compound, space group, functional, remark, volume [Å³ per atom]
trigonal In7Cu3Ni4, "P3m1, No. 156", PBEsol, doubtful, 19.1